crystal; system; method; remark; C–O separation at the saddle point for the bond that forms [Å]; O–Si separation at the saddle point for the bond that forms [Å]; dTS(O–Si) of the bond cleaved in the reaction [Å]; lower limit of the transition-state imaginary frequency [1/cm]
amorphous SiO2 with 4.1 OH per nm²; reaction benzaldehyde → C7H6O* (in which the surface's O-Si bond parts), 1.45 nm² cell; r²SCAN+rVV10; "one patch of a glass that a learned potential made; the slab has a lower form"; 1.92; 1.93; 1.83; 239